First-principles data

## Al in Fm-3m, No. 225, freestanding [110]-oriented nanowire, 1 nm in diameter,, 14-atom repeat unit
DFT-r2SCAN results
remark: this method missed its lab check on elements' work functions
work function: 4.06 eV

## N-adsorbed PtSi(011) (Si termination, axis order b < a < c), A = 1.58 nm²
rev-vdW-DF2 results
remark: the surface itself rearranges; may be far too high, as forms that rebuild the surface were set aside
WF at 0.6 per nm²: 5.26 eV
average net Bader charge on each adsorbate at 0.6 nm^-2: -1.92 e